PBEsol gives tetragonal Al4AsSb3 in I-42m, No. 121 an elastic constant C13 of 43.61 GPa, an elastic constant C33 of 85.85 GPa, an elastic constant C44 of 39.57 GPa, a Poisson's ratio (Hill average) of 0.273, a Vickers hardness (empirical estimate) of 4.659 GPa and a longitudinal speed of sound in a polycrystal of 4.897 km/s. PBE gives Al5P2As3 in R3m an elastic constant C13 of 36.44 GPa, an elastic constant C33 of 146.6 GPa, an elastic constant C44 of 37.60 GPa, a Poisson's ratio (Hill average) of 0.256, a Vickers hardness (empirical estimate) of 6.432 GPa and a longitudinal speed of sound in a polycrystal of 6.450 km/s. PBE+D3(BJ) gives hexagonal WMoSe2Te2 in P-6m2, No. 187 an elastic constant C13 of 15.04 GPa, an elastic constant C33 of 70.90 GPa and an elastic constant C44 of 27.44 GPa. PBE+D3(BJ) gives trigonal In2Ga2SSe3 in P3m1, No. 156 an elastic constant C13 of 11.89 GPa, an elastic constant C33 of 35.34 GPa and an elastic constant C44 of 10.30 GPa. PBEsol gives trigonal SnP in P-3m1, No. 164 an elastic constant C13 of 37.95 GPa, an elastic constant C33 of 74.85 GPa, an elastic constant C44 of 21.80 GPa, a Poisson's ratio (Hill average) of 0.340, a longitudinal speed of sound in a polycrystal of 3.800 km/s and a transverse speed of sound in a polycrystal of 1.873 km/s. LDA gives Ga3PAs2 in I-4m2 an elastic constant C13 of 55.68 GPa, an elastic constant C33 of 124.7 GPa, an elastic constant C44 of 61.90 GPa, a Poisson's ratio (Hill average) of 0.241, a Vickers hardness (empirical estimate) of 7.427 GPa and a longitudinal speed of sound in a polycrystal of 5.342 km/s. AM05 predicts that tetragonal TaMoC2 in P4/mmm, No. 123 has an elastic constant C13 of 144.8 GPa, an elastic constant C33 of 743.1 GPa, an elastic constant C44 of 161.4 GPa, a Poisson's ratio (Hill average) of 0.253, a longitudinal speed of sound in a polycrystal of 7.312 km/s and a transverse speed of sound in a polycrystal of 4.203 km/s. PBE gives BiAl3O6 in R3 an elastic constant C13 of 81.78 GPa, an elastic constant C33 of 291.8 GPa, an elastic constant C44 of 73.09 GPa, a Poisson's ratio (Hill average) of 0.285, a longitudinal speed of sound in a polycrystal of 6.799 km/s and a transverse speed of sound in a polycrystal of 3.731 km/s. LDA predicts that tetragonal In2PAs in P-4m2, No. 115 (remark: doubtful) has an elastic constant C13 of 46.19 GPa, an elastic constant C33 of 83.05 GPa and an elastic constant C44 of 35.37 GPa. r²SCAN predicts that hexagonal In2GaAlS6 in P-6m2, No. 187 has an elastic constant C13 of 49.40 GPa, an elastic constant C33 of 154.6 GPa, an elastic constant C44 of 44.47 GPa, a Poisson's ratio (Hill average) of 0.330, a longitudinal speed of sound in a polycrystal of 5.599 km/s and a transverse speed of sound in a polycrystal of 2.821 km/s. PBE gives Cu2AlGaSe4 in P-3m1 an elastic constant C13 of 31.45 GPa, an elastic constant C33 of 213.0 GPa and an elastic constant C44 of 3.95 GPa. PBEsol predicts that TiMoC2 in P4/mmm (on the lattice of TiZrC2) has an elastic constant C13 of 72.36 GPa, an elastic constant C33 of 369.1 GPa, an elastic constant C44 of 153.3 GPa, a Poisson's ratio (Hill average) of 0.167, a longitudinal speed of sound in a polycrystal of 7.697 km/s and a transverse speed of sound in a polycrystal of 4.867 km/s. rVV10 gives GaAsP2Se6 in R3 an elastic constant C13 of 10.43 GPa, an elastic constant C33 of 27.58 GPa, an elastic constant C44 of 8.53 GPa and a Poisson's ratio (Hill average) of 0.369. PBE predicts that rhombohedral Li5Cl4Br in R-3m, No. 166 has an elastic constant C13 of 14.19 GPa, an elastic constant C33 of 62.31 GPa, an elastic constant C44 of 19.75 GPa, a Poisson's ratio (Hill average) of 0.217, a longitudinal speed of sound in a polycrystal of 4.978 km/s and a transverse speed of sound in a polycrystal of 2.991 km/s. LDA predicts that ScInN2 in P4/mmm has an elastic constant C13 of 136.1 GPa, an elastic constant C33 of 334.4 GPa and an elastic constant C44 of 132.9 GPa. LDA predicts that rhombohedral AuInO2 in R-3m, No. 166 has an elastic constant C13 of 125.9 GPa, an elastic constant C33 of 367.4 GPa, an elastic constant C44 of 12.59 GPa, a Poisson's ratio (Hill average) of 0.399, a longitudinal speed of sound in a polycrystal of 4.386 km/s and a transverse speed of sound in a polycrystal of 1.798 km/s. PBE+D3(BJ) gives trigonal LaGaTe3 in P3m1, No. 156 an elastic constant C13 of 23.56 GPa, an elastic constant C33 of 45.14 GPa, an elastic constant C44 of 14.61 GPa and a Poisson's ratio (Hill average) of 0.312. PBE predicts that tetragonal TaRe2 in I4/mmm, No. 139 has an elastic constant C13 of 215.6 GPa, an elastic constant C33 of 488.5 GPa, an elastic constant C44 of 150.5 GPa, a Poisson's ratio (Hill average) of 0.298, a longitudinal speed of sound in a polycrystal of 5.085 km/s and a transverse speed of sound in a polycrystal of 2.729 km/s. PBEsol predicts that WC-type TaC has an elastic constant C13 of 148.9 GPa, an elastic constant C33 of 786.0 GPa, an elastic constant C44 of 85.92 GPa, a Poisson's ratio (Hill average) of 0.296, a longitudinal speed of sound in a polycrystal of 5.972 km/s and a transverse speed of sound in a polycrystal of 3.212 km/s. Measurements on TaC (Fm-3m) find a Poisson's ratio of 0.24 (298 K). PBEsol gives Pb2SbF in P4/mmm (on the lattice of Ba2SbF) an elastic constant C13 of 1.80 GPa, an elastic constant C33 of 30.58 GPa, an elastic constant C44 of 11.69 GPa and a Poisson's ratio (Hill average) of 0.205. PBE gives trigonal MgZn3S2Te2 in P3m1, No. 156 an elastic constant C13 of 29.28 GPa, an elastic constant C33 of 92.73 GPa, an elastic constant C44 of 19.98 GPa, a Poisson's ratio (Hill average) of 0.301, a longitudinal speed of sound in a polycrystal of 4.292 km/s and a transverse speed of sound in a polycrystal of 2.292 km/s. PBEsol gives tetragonal ZrTiN2 in P4/mmm, No. 123 an elastic constant C13 of 110.8 GPa, an elastic constant C33 of 613.2 GPa, an elastic constant C44 of 138.4 GPa, a Poisson's ratio (Hill average) of 0.241, a longitudinal speed of sound in a polycrystal of 8.852 km/s and a transverse speed of sound in a polycrystal of 5.174 km/s. LDA gives rhombohedral AsPSeTe2 in R3m, No. 160 an elastic constant C13 of 24.80 GPa, an elastic constant C33 of 46.67 GPa, an elastic constant C44 of 21.18 GPa, a Poisson's ratio (Hill average) of 0.239, a longitudinal speed of sound in a polycrystal of 3.696 km/s and a transverse speed of sound in a polycrystal of 2.165 km/s. PBE gives tetragonal AlGaP2 in P-4m2, No. 115 an elastic constant C13 of 56.61 GPa, an elastic constant C33 of 124.2 GPa, an elastic constant C44 of 62.31 GPa, a Poisson's ratio (Hill average) of 0.244, a Vickers hardness (empirical estimate) of 7.415 GPa and a longitudinal speed of sound in a polycrystal of 6.778 km/s. PBEsol predicts that trigonal Zn4SSe2Te in P3m1, No. 156 has an elastic constant C13 of 36.21 GPa, an elastic constant C33 of 122.1 GPa, an elastic constant C44 of 22.61 GPa, a Poisson's ratio (Hill average) of 0.307, a longitudinal speed of sound in a polycrystal of 4.342 km/s and a transverse speed of sound in a polycrystal of 2.292 km/s. PBE+D3 predicts that In5P4As in I-4 has an elastic constant C13 of 47.98 GPa, an elastic constant C33 of 86.00 GPa and an elastic constant C44 of 39.71 GPa. PBE+D3(BJ) gives InGaS2 in R3m an elastic constant C13 of 12.28 GPa, an elastic constant C33 of 38.07 GPa and an elastic constant C44 of 10.38 GPa. vdW-DF2 predicts that trigonal HfPI in P3m1, No. 156 has an elastic constant C13 of 6.87 GPa, an elastic constant C33 of 29.46 GPa, an elastic constant C44 of 5.28 GPa and a Poisson's ratio (Hill average) of 0.264. r²SCAN gives wurtzite AlAs an elastic constant C13 of 35.08 GPa, an elastic constant C33 of 161.9 GPa, an elastic constant C44 of 36.06 GPa, a Poisson's ratio (Hill average) of 0.258, a Vickers hardness (empirical estimate) of 6.645 GPa and a longitudinal speed of sound in a polycrystal of 6.042 km/s. In experiments on AlAs (F-43m), the longitudinal speed of sound is 5.7 km/s (approximate, derived from GaAs/AlAs superlattice line frequencies with elastic model, along growth axis, Raman folded acoustic phonons). In experiments on AlAs (sphalerite, F-43m), the microindentation hardness is 5 GPa (50 g load). In experiments on AlAs (zincblende, F-43m), the Poisson's ratio is 0.3. PBEsol predicts that rhombohedral Ga2Al3As5 in R3m, No. 160 has an elastic constant C13 of 35.90 GPa, an elastic constant C33 of 141.4 GPa, an elastic constant C44 of 36.00 GPa, a Poisson's ratio (Hill average) of 0.259, a Vickers hardness (empirical estimate) of 6.180 GPa and a longitudinal speed of sound in a polycrystal of 5.383 km/s. optB88-vdW predicts that hexagonal RbLiO in P6_3/mmc, No. 194 has an elastic constant C13 of 18.45 GPa, an elastic constant C33 of 93.99 GPa, an elastic constant C44 of 25.36 GPa, a Poisson's ratio (Hill average) of 0.224, a longitudinal speed of sound in a polycrystal of 4.756 km/s and a transverse speed of sound in a polycrystal of 2.838 km/s. PBEsol gives rhombohedral Li2TaSbO6 in R-3, No. 148 an elastic constant C13 of 109.7 GPa, an elastic constant C33 of 287.9 GPa, an elastic constant C44 of 123.6 GPa, a Poisson's ratio (Hill average) of 0.225, a longitudinal speed of sound in a polycrystal of 6.733 km/s and a transverse speed of sound in a polycrystal of 4.009 km/s.